At the DFT-LDA level, cubic perovskite AgMgF3 [Pm-3m, no. 221] shows a shear modulus (Hill average) of 50.08 GPa, a Young's modulus (Hill average) of 131.3 GPa, an elastic constant C11 of 210.2 GPa, an elastic constant C12 of 68.27 GPa and an elastic constant C44 of 39.53 GPa.
At the AM05 level, a sheet of VReS4 shows an ionization energy of 5.7 eV.
According to MACE-MPA-0 (machine-learned potential), rhombohedral Ga3AlO6 [R32, no. 155] (R32 site ordering, fraction of unlike pairs = 50%) has an energy of formation of -2.3 eV/atom.
At the rigid-ion Morse (force field) level, orthorhombic zirconium titanate (ZrTiO4) [Pmn2_1, no. 31] (ε_[100] = +2%, uniaxial) shows an energy relative to the unstrained cell of 4.943 meV/atom and a uniaxial stress, positive in tension of 4.043 GPa.
At the GGA-PBEsol level, monoclinic Hf2ZrGeO8 [Cm, no. 8] shows a mean electron mass of 0.98 m_e.
At the PET-OMat-S (machine-learned potential) level, tetragonal GST124 (GeSb2Te4) [I-4m2, no. 119] shows a volume of 32 Å³/atom.
According to GGA-PBEsol, a sheet of VSe2 (+1.5% uniaxial strain along a shortest lattice vector) (remark: doubtful) has a net moment of 0.2 μB/atom.
At the GGA-PBE level, sodalite-type tetracalcium trialuminate ((001) in-plane biaxial strain of -2%) shows an energy relative to the unstrained cell of 5.044 meV/atom and a mean in-plane stress, positive in tension of -2.549 GPa.
According to GGA-PBEsol, monoclinic TiNbSi4 [P2_1/m, no. 11] has a density of states within about 0.4 eV of the Fermi level of 0.423 states/eV per atom.
According to GGA-PBEsol, monoclinic Li3Al2Bi2 [C2/m, no. 12] has a shortest distance from Bi to its first shell of neighbours of 2.777 Å and a longest distance from Bi to its first shell of neighbours of 2.981 Å.
At the PET-OMat-S (machine-learned potential) level, rhombohedral K2TeCl3I3 [R3m, no. 160] shows a volume of 41 Å³/atom.
According to CHGNet 0.3.0 (machine-learned potential), BN [F-43m] (+3% uniaxial strain along [111], other dimensions held) has a lowest optical phonon at the zone centre (negative if imaginary) of 713.3 cm⁻¹.
According to GGA-PBE, rocksalt titanium nitride [Fm-3m, no. 225] has a density of 5.363 g/cm³, a mean distance to the nearest neighbour of 2.124 Å, a lattice constant a of 4.248 Å and a mean distance from the Ti site to its 6 nearest neighbours of 2.124 Å. When it is measured, the density is 5.4 g/cm³ (cubic (fcc)) and a = 4.23 Å.
According to GGA-PBEsol, monoclinic La4CuAlO8 [C2/m, no. 12] ((010) in-plane biaxial strain of +1.2%) has a volume of 14 Å³/atom.
At the DFT-LDA level, tetragonal Ti2GaAl [P4/mmm, no. 123] ((001) in-plane biaxial strain of +2.25%) (remark: without LO-TO splitting) shows a top optical phonon of 312 cm-1.
At the DFT-LDA level, lonsdaleite (carbon) [P6_3/mmc, no. 194] shows a calculated smallest direct gap of 5.003 eV. Experiment gives C (diamond, Fd-3m) a smallest direct gap of 7.3 eV (Γ25'v to Γ15c).